α-SnS (Pnma), +3% biaxial strain in the (100) plane
functional: DD-RSH-CAM
remark: doubtful: the result may owe much to the strain of another method's geometry
computed E$_{g}$^dir: 1.730 eV
experimental value: unstrained SnS (orthorhombic, Pnma): smallest direct gap = 1.3 eV (approximate)